Simulation summary

Formula	Symmetry	Case	Functional	Remark	Result
wurtzite InN	P63mc	interstitial O, charge +1, 1 unpaired electron, no free-carrier scattering, 1e20 defects/cm³	r²SCAN + T-matrix and Boltzmann transport	this method missed its lab check on dopants that give free carriers; the defect's scattering is probably a little low; leaves out scattering by the defect's spin or reorientation; rough, as an atom is too loosely held to be harmonic	lattice thermal conductivity at 300 K (perpendicular to c) 54.4 W/(m K); lattice thermal conductivity at 300 K (along c) 57.1 W/(m K)
Zn2SnO4 (P4122) with Mo on 6.25% of the Zn sites (1.5×10²¹ cm⁻³)	-	periodic array of neutral dopants, site beside 6 O, at the undoped r2SCAN lattice, no spin-orbit coupling	HSE06 on r²SCAN geometries	not checked against measurements; unreliable, as the coarse k-mesh may polarize the carriers falsely	magnetic moment per dopant 3.24 μB; magnetic moment on Mo 2.54 μB; magnetic moment on Mo's neighbors 0.11 μB
N_O near the a-HfO2/a-InGaZn4O7 interface	-	mixed Ga/Zn coordination (1 Ga, 2 Zn), 4.0 Å inside a-InGaZn4O7 from interface 2	HSE06	one site in one model; the glass itself may hold the carrier; includes a wider rearrangement of the stack; not converged with the cell's size; an unsure charge correction; this method missed its lab check; includes rebonding	mass-weighted displacement ΔQ between the charge states (+5/+2) 30.3 amu^½ Å
amorphous ZrSiO4	-	one Kr atom, at one cell's bottleneck, centred 1.65 Å from the nearest atom of the undisturbed glass, closest contact Kr to O 2.58 Å, at the transition state	r²SCAN+rVV10	a learned potential made the glass; bonds of the glass change; what the saddle joins is unconfirmed	Bader charge of Kr 0.04 e; largest displacement of an atom of the glass 1.85 Å; strain energy of the glass 2.87 eV; strain energy that stays once the gas is removed 1.61 eV
Bi monomer on W(110)	-	-	transition-state theory on r²SCAN+rVV10	this method missed its lab check on barriers	rate per path of hopping in the easiest direction (25 °C) 300 s⁻¹; rate per path of hopping in the easiest direction (100 °C) 27000 s⁻¹; rate per path of hopping in the easiest direction (250 °C) 4.4e+06 s⁻¹; rate per path of hopping in the easiest direction (400 °C) 7.5e+07 s⁻¹
aluminium antimonide	#216	Cu_Al substitutional defect at a 30° Shockley partial with Al core, Burgers vector 1/6⟨112⟩, line along ⟨110⟩, glide plane (111), core structure: glide set, with its core atoms paired along the line, one defect per 17.5 Å of line	HSE06 on r²SCAN geometries	not checked against measurements	most stable charge state (at the core, Fermi level at mid-gap) 0.00 e; most stable charge state (in the bulk, Fermi level at mid-gap) -2 e; transition level above the bulk valence band (+1/0, at the core) 0.32 eV; transition level above the bulk valence band (0/-2, at the core) 1.10 eV; transition level above the bulk valence band (+1/0, in the bulk) 0.00 eV; transition level above the bulk valence band (0/-1, in the bulk) 0.20 eV
a single Sb adatom on Hf(0001)	-	-	transition-state theory on r²SCAN+rVV10 with PBEsol's prefactor	this method missed its lab check on barriers; the slab's magnetism may be an artefact; only a scale, as the barrier is under 3 kT	rate per path of hopping in the easiest direction (250 °C) 1.5e+11 s⁻¹; rate per path of hopping in the easiest direction (400 °C) 2.4e+11 s⁻¹
non-crystalline In–Ga–Zn oxide with [In]:[Ga]:[Zn] = 2:3:1	-	In atom (bonded to 5 O; to 4 O without the defect; 2.62 Å from the defect) at interstitial H (charge +1; as a hydroxyl; nearest metals Zn at 2.3 Å, Ga at 2.6 Å, In at 2.6 Å, In at 2.7 Å and Ga at 2.9 Å)	HSE06 on r²SCAN geometries	such values missed their lab check, which had only other elements; a learned potential made the glass	quadrupole coupling C_Q of ¹¹⁵In -233 MHz
H2 adsorbed on Si-terminated Mo3Si(110) precovered with 14.8 O per nm²	-	1.35 nm² cell	r²SCAN+rVV10//rev-vdW-DF2	the same calculation in rev-vdW-DF2 missed its lab check on clean surfaces; the surface itself rearranges; the layer rearranges into a lower form than its reference	adsorption energy (negative if bound) -0.06 eV
otherwise H-passivated diamond(001)-2×1	-	reaction H(g) + F* → HF(g) (abstraction by a radical) at a surface C atom, H on an adjacent C, 1.01 nm² surface cell	ωB97M-V//r²SCAN+rVV10	r2SCAN+rVV10 missed its lab check on barriers	activation barrier (from the adsorbed state) 1.18 eV; transition-state energy (relative to the separated reactants) 1.22 eV; reverse barrier (from the adsorbed products) 2.20 eV; overall barrier (largest rise from any state to a later one, desorption included) 1.22 eV
unpassivated (110) face of rutile-structured SnO2	-	ordered monolayer of the phosphonic acid C2H7O3P (R-PO(OH)2 → RPO3H* + H*, R = ethyl, H* on a surface anion), grafting density 2.33 molecules/nm², 1 per simulation cell	rev-vdW-DF2	sensitive to the slab's thickness; protons moved, so the layer isn't quite the equation's product	mean number of bonds to the surface 2 per molecule; mean bond length from the molecule's O to the surface's Sn 2.07 Å
one Se atom on free-standing monolayer h-BN with a four-vacancy pore of one removed N and its three neighbours, its 6 rim atoms exchanged for O	-	-	r²SCAN+rVV10	the atom probably desorbs more easily than it passes	zero-point correction to the barrier to pass through the sheet from where it lands 0.01 eV
the aqueous cleavage of the Si-Si bond of SiF3-SiF3 (a cluster model of silicon) by F⁻	-	3 further explicit waters, etchant at 1 mol/L, associative path	ωB97M-V/SMD//B3LYP-D4	this method missed its lab check	gas-phase electronic part of the Gibbs energy barrier at 25 °C 21.1 kJ/mol; continuum solvation part of the Gibbs energy barrier at 25 °C 22.5 kJ/mol; zero-point part of the Gibbs energy barrier at 25 °C -1.6 kJ/mol; thermal enthalpy part of the Gibbs energy barrier at 25 °C -2.0 kJ/mol; entropic (-TΔS) part of the Gibbs energy barrier at 25 °C 2.9 kJ/mol
amorphous Si3N4 with 4.3 NH2 and 4.3 NH per nm²	-	reaction N-H* + Hf(NMe2)4 → N-Hf(NMe2)3* + HNMe2 (first ligand exchange), A = 1.16 nm² per surface cell	rev-vdW-DF2//r²SCAN+rVV10	r2SCAN+rVV10 missed its lab check on barriers; its edge-sharing tetrahedra may be unusually reactive; one patch of a glass that a learned potential made; the path ends above the lowest product, and the step's own rise may be far lower	overall barrier (largest rise from any state to a later one, desorption included) 0.54 eV
a free-standing (010) film of 6 cation layers cut from antipolar orthorhombic (Pbca) Hf0.5Zr0.5O2	-	indexed on a 10.0 × 5.2 × 5.1 Å cell, Hf and Zr in alternate planes, at +1.5% biaxial strain, bare	PBEsol on r²SCAN+rVV10 geometries	not checked against measurements; it may have no barrier to the lower form; only metastable	surface energy (mean of both faces, relative to the equally strained crystal) 1.55 J/m2; energy relative to the bulk monoclinic (P21/c) phase without strain 482.7 meV per cation; magnitude of the difference between its faces' vacuum levels 0.03 eV
gaseous IrOF4	-	name: tetrafluorooxoiridium	G0W0@ωB97X-D3(BJ)//ωB97X-D3(BJ)	not checked against measurements	binding energy of occupied level 1 (counted from the highest, with levels of like energy grouped) 11.9 eV; binding energy of occupied level 2 (counted from the highest, with levels of like energy grouped) 12.2 eV; binding energy of occupied level 3 (counted from the highest, with levels of like energy grouped) 12.4 eV; binding energy of occupied level 4 (counted from the highest, with levels of like energy grouped) 13.9 eV; binding energy of occupied level 5 (counted from the highest, with levels of like energy grouped) 14.8 eV; binding energy of occupied level 6 (counted from the highest, with levels of like energy grouped) 15.0 eV
polar orthorhombic (Pca21) Hf0.5Zr0.5O2 with Ba on 3.12% of the cation sites and compensating vacancies on 1.56% of the O sites	-	clamped to the polar phase's (001) plane at +1% biaxial strain, in its own lowest orientation, one quasi-random Zr16Hf15BaO63 cell	r²SCAN+rVV10	not checked against measurements	shortest edge of the pseudocubic cell 5.024 Å; middle edge of the pseudocubic cell 5.093 Å; longest edge of the pseudocubic cell 5.325 Å
reaction HfCp2Cl* → HfCp2* + Cl* on Hf/N-terminated HfN(100)	-	-	harmonic transition-state theory on rev-vdW-DF2	this method missed its lab check on barriers	log10 of the forward rate constant in s⁻¹ (200 °C) 6.6; log10 of the forward rate constant in s⁻¹ (300 °C) 7.6; log10 of the forward rate constant in s⁻¹ (400 °C) 8.4; log10 of the backward rate constant in s⁻¹ (300 °C, per site at unit coverages) 8.9
Zr at the Σ9 (111)/(-1-15)[1-10] ATGB of fcc Cu	-	replacing Cu at the most open boundary site, coverage of one solute atom per 1.00 nm²	r2SCAN	this method missed its lab check	segregation energy from a substitutional site in bulk Cu (negative if bound) -0.81 eV
amorphous In-Ga-Zn oxide (In:Ga:Zn = 2:1:2)	-	O atom (bonded to 2 In and 1 Zn; to 3 In and 1 Zn without the defect; 2.66 Å from the defect) at an O vacancy (charge +2; the missing O was bonded to 1 In, 1 Ga and 2 Zn; nearest metals Ga at 2.1 Å, Zn at 2.4 Å, In at 2.6 Å, Zn at 2.8 Å and In at 3.1 Å)	HSE06 on r²SCAN geometries	such values missed their lab check; a learned potential made the glass; includes a lasting rearrangement of the glass	quadrupole coupling C_Q of ¹⁷O 4.39 MHz
non-crystalline In-Zn oxide of metal composition In:Zn = 2:1	-	Zn atom (bonded to 4 O; 3.96 Å from the defect) at an O vacancy (charge +2; the missing O was bonded to 3 In; nearest metals In at 2.0 Å, In at 2.5 Å, In at 3.4 Å, In at 3.5 Å and In at 3.7 Å)	r2SCAN	such values missed their lab check; a learned potential made the glass	quadrupole coupling C_Q of ⁶⁷Zn 21.5 MHz; field-gradient asymmetry η 0.43
α-quartz SiO2	P3221	Al on Si's site next to interstitial K, charge +1, spin 1/2, about C1 symmetry, nucleus: Si with 4 O at 1.59 to 1.67 Å, 1.67 Å from the atom with the most spin	DD-PBE0 on HSE06 geometries	HSE06, which gave the structure, may spread the hole too far	net spin on the atom (in its Voronoi cell) -0.006 electrons
aluminium nitride	#186	(10-10) cleavage through a layer of substitutional Fe on Al sites, wurtzite phase, Fe areal density 1.62 nm⁻² (1 per 4 in-plane primitive cells), neutral supercell, cleavage plane between atomic layers separated by 1.79 Å, mixed Al/N termination on each side, Fe on the relaxed cleavage surface	r2SCAN	-	Bader charge of Fe 1.40 e; shortest Fe-N distance 1.814 Å; height of Fe above the outermost host atom 0.03 Å; magnetic moment of Fe 3.76 μB
h-BN	P63/mmc	vacancy of N, net spin 1 μB at charge 0 and 0 μB at charge -1	HSE06	-	transition level above valence band (0/-1) 4.28 eV; transition level below conduction band (0/-1) 1.26 eV